| compound | space group | system | functional | remark | result | experiment |
|---|---|---|---|---|---|---|
| epsilon-TiH2 | - | at 9 gigapascals | DFT-LDA | - | density of states N(E) averaged over approximately EF ± 0.2 eV 0.289 states/eV per atom | - |
| rock-salt ScAs | Fm-3m | at 2 GPa | GGA-PBEsol | - | density of states N(E) averaged over approximately EF ± 0.2 eV 0.138 states/eV per atom; directionally averaged bare plasma frequency 3.214 eV; product of resistivity and electron mean free path, averaged over directions 36.05 10⁻¹⁶ Ω m² | - |
| intermetallic LiRhGa2 | Fm-3m, no. 225 | - | DFT-LDA | - | density of states N(E) averaged over approximately EF ± 0.2 eV 0.365 states/eV per atom; mean Fermi speed 8.487 10⁵ m/s; G_Hill 43.09 GPa; polycrystalline Young's modulus (Hill) 116.8 GPa; elastic stiffness constant C11 151.6 GPa; elastic stiffness constant C12 125.3 GPa | - |
| PbSiGe2 | P-4m2, no. 115 | lattice parameters set to SnSiGe2 values | GGA-PBEsol | - | density of states N(E) averaged over approximately EF ± 0.2 eV 0.080 states/eV per atom | - |
| intermetallic Pt2CuIn | P4/mmm, no. 123 | lattice parameters set to Pt2CuAl values | r²SCAN | - | density of states N(E) averaged over approximately EF ± 0.2 eV 0.192 states/eV per atom; mean Fermi speed 8.152 10⁵ m/s | - |
| CsCl-type RuGa | - | - | r²SCAN | - | density of states N(E) averaged over approximately EF ± 0.2 eV 0.850 states/eV per atom; mean Fermi speed 4.975 10⁵ m/s; directionally averaged bare plasma frequency 7.585 eV; product of resistivity and electron mean free path, averaged over directions 5.849 10⁻¹⁶ Ω m² | - |
| CrB-type CaSi | - | - | r²SCAN | - | density of states N(E) averaged over approximately EF ± 0.2 eV 0.369 states/eV per atom; directionally averaged bare plasma frequency 2.697 eV; product of resistivity and electron mean free path, averaged over directions 31.88 10⁻¹⁶ Ω m² | - |
| NbTiMo2 | Cmmm | - | GGA-PBEsol | - | density of states N(E) averaged over approximately EF ± 0.2 eV 1.051 states/eV per atom; mean Fermi speed 4.096 10⁵ m/s; G_Hill 68.09 GPa; polycrystalline Young's modulus (Hill) 184.4 GPa; Poisson's ratio (Voigt–Reuss–Hill average) 0.354; longitudinal wave velocity of the polycrystalline aggregate 5.875 km s⁻¹ | - |
| zirconium tantalum niobium nitride (ZrTaNb2N4) | P-6m2, no. 187 | - | WC | - | density of states N(E) averaged over approximately EF ± 0.2 eV 0.217 states/eV per atom | - |
| Li2AgSn | F-43m | - | GGA-PBEsol | - | density of states N(E) averaged over approximately EF ± 0.2 eV 0.261 states/eV per atom; mean Fermi speed 10.23 10⁵ m/s; G_Hill 27.02 GPa; polycrystalline Young's modulus (Hill) 69.56 GPa; elastic stiffness constant C11 68.23 GPa; elastic stiffness constant C12 47.59 GPa | - |
| intermetallic Mo2IrCu | Pmm2, no. 25 | - | GGA-PBE | - | density of states N(E) averaged over approximately EF ± 0.2 eV 0.712 states/eV per atom; mean Fermi speed 3.848 10⁵ m/s | - |
| Ag | Im-3m | - | GGA-PBEsol | - | density of states N(E) averaged over approximately EF ± 0.2 eV 0.279 states/eV per atom; mean Fermi speed 13.75 10⁵ m/s; directionally averaged bare plasma frequency 9.268 eV; product of resistivity and electron mean free path, averaged over directions 8.123 10⁻¹⁶ Ω m²; total energy with respect to the face-centered cubic phase 35.47 meV/atom | Ag (Fm-3m): plasma energy = 9.2 eV (optical constants) |
| NbRuPtCu | P4mm | on the lattice of NbRuPtAl | GGA-PBE | - | density of states N(E) averaged over approximately EF ± 0.2 eV 0.879 states/eV per atom; mean Fermi speed 3.779 10⁵ m/s | - |
| intermetallic RuCoNiAl3 | P4mm, no. 99 | - | GGA-PBE | - | density of states N(E) averaged over approximately EF ± 0.2 eV 0.416 states/eV per atom | - |
| B2 MgLa | Pm-3m, no. 221 | uniaxial strain ∥ [001]: -1% | GGA-PBEsol | - | density of states N(E) averaged over approximately EF ± 0.2 eV 0.986 states/eV per atom; mean Fermi speed 3.730 10⁵ m/s; directionally averaged bare plasma frequency 3.816 eV; unscreened plasma energy in the basal plane 3.834 eV; c-axis Drude plasma frequency 3.779 eV; product of resistivity and electron mean free path, averaged over directions 14.31 10⁻¹⁶ Ω m² | - |
| A15 Nb3In | - | - | GGA-PBE | - | density of states N(E) averaged over approximately EF ± 0.2 eV 1.606 states/eV per atom | - |
| tetragonal Pt2Si | - | at 5 gigapascals | GGA-PBEsol | - | density of states N(E) averaged over approximately EF ± 0.2 eV 0.250 states/eV per atom; mean Fermi speed 10.43 10⁵ m/s; G_Hill 72.96 GPa; polycrystalline Young's modulus (Hill) 199.8 GPa; elastic stiffness constant C11 344.3 GPa; elastic stiffness constant C12 240.1 GPa | - |
| L12 ScPt3 | Pm-3m | +4.5% uniaxial strain along [001], other dimensions held | RPBE | - | density of states N(E) averaged over approximately EF ± 0.2 eV 0.710 states/eV per atom; mean Fermi speed 3.728 10⁵ m/s | - |
| intermetallic MoRu2Al | P4/mmm, no. 123 | - | GGA-PBE | - | density of states N(E) averaged over approximately EF ± 0.2 eV 0.680 states/eV per atom; mean Fermi speed 3.675 10⁵ m/s | - |
| tantalum vanadium nitride (TaVN2) | Imm2, no. 44 | - | GGA-PBE | doubtful | density of states N(E) averaged over approximately EF ± 0.2 eV 0.092 states/eV per atom | - |
| TiP-type ZrAs | P63/mmc | at 16 GPa | vdW-DF-cx | - | density of states N(E) averaged over approximately EF ± 0.2 eV 0.270 states/eV per atom | - |
| intermetallic NiMo | Pm-3m, no. 221 | - | GGA-PBEsol | - | density of states N(E) averaged over approximately EF ± 0.2 eV 1.527 states/eV per atom; directionally averaged bare plasma frequency 6.832 eV; product of resistivity and electron mean free path, averaged over directions 4.424 10⁻¹⁶ Ω m² | - |
| YAg2B2C | I4/mmm, no. 139 | lattice parameters set to YNi2B2C values | GGA-PBE | - | density of states N(E) averaged over approximately EF ± 0.2 eV 0.234 states/eV per atom | - |
| B2 ZrRu | Pm-3m | - | GGA-PBEsol | - | density of states N(E) averaged over approximately EF ± 0.2 eV 0.307 states/eV per atom; mean Fermi speed 6.941 10⁵ m/s; G_Hill 85.21 GPa; polycrystalline Young's modulus (Hill) 223.8 GPa; elastic stiffness constant C11 357.2 GPa; elastic stiffness constant C12 120.6 GPa | - |
| L12 Pt3In | Pm-3m, no. 221 | - | SCAN | - | density of states N(E) averaged over approximately EF ± 0.2 eV 0.660 states/eV per atom; mean Fermi speed 4.144 10⁵ m/s | - |
| TiWRuIr | P4mm | - | GGA-PBE | - | density of states N(E) averaged over approximately EF ± 0.2 eV 0.956 states/eV per atom; mean Fermi speed 2.848 10⁵ m/s | - |
| zincblende SnGe | - | +3% biaxial strain in (001), no Poisson relaxation | DFT-LDA | - | density of states N(E) averaged over approximately EF ± 0.2 eV 0.093 states/eV per atom | - |
| intermetallic NbMo2Pt | P42/mmc, no. 131 | - | GGA-PBEsol | - | density of states N(E) averaged over approximately EF ± 0.2 eV 1.196 states/eV per atom; G_Hill 96.17 GPa; polycrystalline Young's modulus (Hill) 257.4 GPa; elastic stiffness constant C11 498.6 GPa; elastic stiffness constant C12 157.6 GPa; elastic stiffness constant C13 152.0 GPa | - |
| intermetallic VAl3 | I4/mmm, no. 139 | lattice parameters set to AgAl3 values | GGA-PBEsol | doubtful | density of states N(E) averaged over approximately EF ± 0.2 eV 0.309 states/eV per atom | - |
| cadmium tin selenide (Cd3SnSe4) | P4/mmm, no. 123 | - | GGA-PBEsol | - | density of states N(E) averaged over approximately EF ± 0.2 eV 0.166 states/eV per atom; G_Hill 28.99 GPa; polycrystalline Young's modulus (Hill) 75.95 GPa; elastic stiffness constant C11 98.88 GPa; elastic stiffness constant C12 59.89 GPa; elastic stiffness constant C13 38.18 GPa | - |
| titanium aluminum nitride (TiAlN2) | P-4m2, no. 115 | - | r²SCAN | - | density of states N(E) averaged over approximately EF ± 0.2 eV 0.522 states/eV per atom; mean Fermi speed 3.269 10⁵ m/s | - |
| intermetallic AlCu3 | P-6m2, no. 187 | lattice parameters set to NiCu3 values | GGA-PBEsol | - | density of states N(E) averaged over approximately EF ± 0.2 eV 0.259 states/eV per atom; mean Fermi speed 7.885 10⁵ m/s; directionally averaged bare plasma frequency 7.416 eV; unscreened plasma energy in the basal plane 7.101 eV; c-axis Drude plasma frequency 8.010 eV; product of resistivity and electron mean free path, averaged over directions 9.007 10⁻¹⁶ Ω m² | - |